compound	case	theory	remark	lower limit of the base-10 logarithm of the rate of uptake on TiN(100) relative to that on Si$_{3}$N$_{4}$ at 150 °C	lower limit of the base-10 logarithm of the rate of uptake on TiN(100) relative to that on Si$_{3}$N$_{4}$ at 250 °C	lower limit of the base-10 logarithm of the rate of uptake on TiN(100) relative to that on Si$_{3}$N$_{4}$ at 350 °C	upper limit of log10 of the uptake rate on TiN(100) over that on Si$_{3}$N$_{4}$ at 150 °C	upper limit of log10 of the uptake rate on TiN(100) over that on Si$_{3}$N$_{4}$ at 250 °C	upper limit of log10 of the uptake rate on TiN(100) over that on Si$_{3}$N$_{4}$ at 350 °C
bare TiN(100) versus amorphous Si3N4 with 4.3 NH2 and 4.3 NH per nm²	initial uptake of (1-ethyl-1,4-cyclohexadiene)(ethylbenzene)ruthenium after the inhibitor butanethiol (100 Pa; a layer with a one-molecule gap in each cell wherever it stays), precursor at 10 Pa	transition-state theory on rev-vdW-DF2//r2SCAN+rVV10 (no better than guessing on published processes)	this method missed its lab check on sticking probabilities; first steps on ideal surfaces, not a film's selectivity; one patch of a glass that a learned potential made; the limits are for a further step that takes 1 s or no time; the slab has a lower form; this approach missed its lab check on selectivity; uptake on Si3N4 is rough; uptake on TiN(100) may be too low	-38.3	-30.7	-25.6	-32.2	-26.5	-22.6